Q: What does r2SCAN-D4//ωB97X-D3(BJ) give for the gas-phase dissociation Mg(OH)(hfac) → Mg(OH) + hfac (hfac: hexafluoroacetylacetonato) (remark: not checked against measurements)?
A: The BDE(0 K) is 5.27 eV.

Task: estimate the DD-r2SCAN result for the complex formed by hafnium-site yttrium and zirconium-site aluminum in ordered Hf$_{0.5}$Zr$_{0.5}$O$_2$ (Pc) (ordered alloy, lowest-energy configuration for each charge state) (remark: not checked against measurements).
Answer: lowest principal value of the defect elastic dipole, q = -2, Fermi energy at the valence-band maximum (expansion positive) -0.7 eV, second-largest principal value of the elastic dipole tensor P$_{ij}$ at q = -2 with the Fermi level at the valence band edge (positive sign for expansion) 3.2 eV and maximum principal elastic dipole, charge -2, E$_F$ − E$_{VBM}$ = 0 (positive for expansion) 16.8 eV